Computed values

At the DFT (PBEsol) level, the (110) surface of Pb5S4Se [I4/m] (13.3 Å film) shows an electron affinity of 3.6 eV.
According to DFT (PBEsol), B_{C} in ZnHf2C [P6_3/mmc] (on 1 of 8 sublattice sites) has a substitution energy of 1.3 eV.
According to mBEEF, the (100) surface of BeZn4S5 [I-4m2] (3.7 Å film) has an ionization energy of 6.5 eV.
According to HSE06 hybrid DFT, Va_{S}^{0} in a sheet of platinum(IV) sulfide (PtS2) (36-atom supercell) (remark: doubtful) has an electron affinity of 4.8 eV.
At the r²SCAN+rVV10 level, In_{Ag} in Cu4AgTi3 [Pmm2] (on 1 of 4 sublattice sites) shows a density of states within about 0.4 eV of the Fermi level of 0.749 states/eV per atom.
At the r2SCAN meta-GGA level, Sn_{Sb} in Sc3Sb2Te [C2/m] (on 1 of 10 sublattice sites) shows a lattice constant a of 7.204 Å, a lattice constant b of 12.50 Å, a lattice constant c of 4.161 Å, a mean distance from the doped site to its 6 nearest neighbours of 2.900 Å and a change in volume per atom of 0.088 %.
At the HSE06 hybrid DFT level, Al2Fe3(010) [Fdd2] (12.3 Å thick film) (remark: doubtful: the cells may differ in a second way, such as a distortion that only some of them made, so their differences needn't come from the stated change) shows a work function of 4.4 eV.
At the DFT (PBEsol) level, a (110) film of IrCoAl2 (about 10 Å thick, with Cu for the outermost Al) shows a work function of 5.1 eV.
At the MS1 level, PtMo2Nb [Ama2] (remark: doubtful: it includes the strain energy of another functional's geometry) shows an energy of formation of -0.3 eV/atom.
At the TASK level, Al2VB2O7 [R32] shows a theoretical widest gap near the Fermi level of 2.136 eV and a theoretical gap between filled and empty levels of 2.136 eV.
According to DFT-LDA, a nanosheet of Sn2NbS6 [R-3] (N = 2 layers) has a density of states within about 0.2 eV of the Fermi level of 0.228 states/eV per atom.
At the HSE06 hybrid DFT level, Ba_{Ce} (21-fold site) in NiCeB4 [I4/mmm] (on 1 of 4 sublattice sites) (remark: doubtful: it includes the strain energy of another functional's geometry) shows a substitution energy of 3.6 eV.
At the PET-OMat-S (machine-learned potential) level, Ga3Pt2FeU3 [P-6] shows a bulk modulus of 123 GPa.
At the SCAN+rVV10 level, ScSbSe(110) [P4/nmm] (10.7 Å thick film) (remark: doubtful: it includes the strain energy of another functional's geometry) shows a surface energy of 0.6 J/m2.
At the r2SCAN meta-GGA level, PtIrZr4(101) [P4/mcc] (4.2 Å thick film) shows a mean distance to the nearest neighbour of 2.608 Å, a distance between the film's outermost nuclei of 2.725 Å and a shortest distance between two atoms of 2.509 Å.
According to HSE06 hybrid DFT, Ni_{i}^{0} in BiNi2Y5 [Fmmm] (32 atoms per supercell, pure elements as reference) (remark: doubtful: it includes the strain energy of another functional's geometry) has a defect formation energy of 0.2 eV.
At the r²SCAN+D3(BJ) level, TiSn4S9Se [Cm] shows a volume of 23 Å³/atom.
According to SG4, Sn6CuAu2Ni3 [P-3m1] has a density of states within about 0.4 eV of the Fermi level of 0.435 states/eV per atom.
According to r2SCAN meta-GGA, K5CsS6 [Amm2] has a volume of 32 Å³/atom.
According to SevenNet-l3i5 (machine-learned potential), ordered Sc0.6Ga0.2Al0.2N [Imm2] has an energy of formation of -1.4 eV/atom.
According to HISS, Cd2Re3Mn3Ge4 [Cmmm] has a net moment of 0.9 μB/atom.
According to r2SCAN meta-GGA, a neutral P vacancy in Na3MgHP2O8 [P-1] (45-atom cell) has a net spin moment of the cell of 1 μB and a largest spin moment on one atom of 0.841 μB.
At the r2SCAN meta-GGA level, ScMo3Fe8 [P3m1] (remark: doubtful) shows a lattice constant a of 4.843 Å and a lattice constant c of 7.885 Å.
According to HSE06 hybrid DFT, Zn_{Ag} in ordered Ba0.5Ca0.5AgAs [P-3m1] (with 12.5% zinc) has a theoretical gap between filled and empty levels of 0.000 eV and a theoretical widest gap near the Fermi level of 0.219 eV.